At the GGA-PBE level, a (1 1 0)-oriented surface of ZnO (F4̄3m) (thickness t = 9.8 Å) shows a surface formation energy of 0.87 J/m^2.